At the DFT-r2SCAN level, antifluorite K2ReBr6 (remark: not the ground state) shows a highest spin magnetic moment among all atomic sites of 2.532 μB.
According to r²SCAN+rVV10, BaFe2TiO6 in R3 has a highest spin magnetic moment among all atomic sites of 3.933 μB.
According to DFT-PBE, orthorhombic VCrC in P21212 has a highest spin magnetic moment among all atomic sites of 0.000 μB.
At the DFT-r2SCAN level, LiFeMn2O6 in R3 shows a highest spin magnetic moment among all atomic sites of 3.711 μB.
According to PBE+U, Ba4Cr2O7 in Cmce has a highest spin magnetic moment among all atomic sites of 2.890 μB.
According to PBE+U, orthorhombic Na4FeGaO5 in Cmcm has a highest spin magnetic moment among all atomic sites of 4.210 μB.
At the DFT-PBEsol level, rhombohedral BaNiSe2 in R-3m shows a highest spin magnetic moment among all atomic sites of 1.111 μB.
At the DFT-r2SCAN level, triclinic SrMn2Ge2O8 in P1 shows a highest spin magnetic moment among all atomic sites of 3.730 μB.